DFT results

According to MS-B86bl, Cu3Pb [R-3m] (remark: doubtful: it includes the strain energy of another functional's geometry) has a formation energy of 0.13 eV per atom.
At the PET-OMat-S (machine-learned potential) level, Al4NP2Sb [Amm2] (+1.5% shear strain between [010] and [001]) shows an energy relative to the unstrained cell of 0.767 meV/atom and a shear stress of 0.792 GPa.